{"compound": "film of Cu(111) on KBr(001) (rock salt type)", "method": "r2SCAN+rVV10", "interfacial distance [Å]": 2.95}
{"compound": "film of Ir(001) on Y2O3(110) (bixbyite type)", "method": "r2SCAN+rVV10", "interfacial distance [Å]": 2.26}
{"compound": "TiAl(101) on LaAlO3(10−10) (rhombohedral perovskite structure)", "method": "r2SCAN+rVV10", "interfacial distance [Å]": 1.34}
{"compound": "film of Cu(111) on Ga2O3(100) (β-gallia structure)", "method": "r2SCAN+rVV10", "interfacial distance [Å]": 2.35}
{"compound": "film of Cu(111) on ZrC(110) (rock salt type)", "method": "r2SCAN+rVV10", "interfacial distance [Å]": 1.72}
{"compound": "film of Au(111) on BaO-terminated BaZrO3(001) (cubic perovskite type)", "method": "r2SCAN+rVV10", "interfacial distance [Å]": 2.97}
{"compound": "film of Cu(111) on LaScO3(100) (orthorhombic perovskite type)", "method": "r2SCAN+rVV10", "interfacial distance [Å]": 1.80}
{"compound": "Ni(001) on La2SiO5(−101) (X1 oxyorthosilicate structure)", "method": "r2SCAN+rVV10", "interfacial distance [Å]": 1.63}
{"compound": "film of Pt(001) on YF3(010) (β-YF3 type)", "method": "r2SCAN+rVV10", "interfacial distance [Å]": 2.44}
{"compound": "film of Au(111) on Ti-terminated PbTiO3(100) (tetragonal perovskite type)", "method": "r2SCAN+rVV10", "interfacial distance [Å]": 2.53}
{"compound": "film of Sb(0001) on KBr(110) (rock salt type)", "method": "r2SCAN+rVV10", "interfacial distance [Å]": 3.31}
{"compound": "film of Pd(001) on YVO4(100) (zircon type)", "method": "r2SCAN+rVV10", "interfacial distance [Å]": 1.89}
{"compound": "film of Cd(0001) on LaScO3(100) (orthorhombic perovskite type)", "method": "r2SCAN+rVV10", "interfacial distance [Å]": 2.54}
{"compound": "Cd(0001) on Y2SiO5(001) (X2 oxyorthosilicate structure)", "method": "r2SCAN+rVV10", "interfacial distance [Å]": 2.56}
{"compound": "Ga(010) on La2O3(0001) (A-type sesquioxide structure)", "method": "r2SCAN+rVV10", "interfacial distance [Å]": 1.79}
{"compound": "film of Ru(0001) on Bi2O3(−101) (bismite type)", "method": "r2SCAN+rVV10", "interfacial distance [Å]": 1.96}